Computed values

We ran SevenNet-l3i5 (machine-learned potential) on Rb2HgCrF6 (space group Fm-3m, No. 225) and found that its volume is 18.6 Å³/atom. When Zr2TiO6 (space group P-3m1) (at 6 GPa) is calculated with rigid-ion Morse (force field), the volume is 10.5 Å³/atom.